| crystal | symmetry | system | method | result |
|---|---|---|---|---|
| ZrAuGa | P63/mmc | - | DFT-HSE06 | DOS near E_F (about ±0.2 eV) 0.584 states/eV per atom; modulus of rigidity (Hill average) 61.12 GPa; Hill-averaged Young's modulus 159.3 GPa; elastic tensor component C11 263.7 GPa; elastic tensor component C12 90.86 GPa; elastic tensor component C13 102.6 GPa |
| Ag2S3 | R-3m | at 5 GPa | DFT (LDA) | DOS near E_F (about ±0.2 eV) 0.423 states/eV per atom |